Calculated properties

formula & space group & functional & result \\
\hline
Tl3AsTe3 & P1 & r2SCAN+rVV10 & ε(0) 30.1 \\
PbHgF$_6$ & R$\bar{3}$ & DFT (r2SCAN) & D$_{calc}$ 6.77 g cm⁻³; E$_{hull}$ (compound itself excluded from the hull) -11 meV per atom; cohesive energy (E$_{coh}$) 2.97 eV/atom \\
Li$_2$Bi$_2$SiTe$_5$ & P1 & r2SCAN+D4 & D$_{calc}$ 6.22 g cm⁻³; E$_{hull}$ (compound itself excluded from the hull) 121 meV per atom \\
anatase TiO$_2$ & - & DFT (r2SCAN) & κ$_L$(isotopically pure)/κ$_L$(natural) − 1 (r2SCAN, 300 K) 0.3 % \\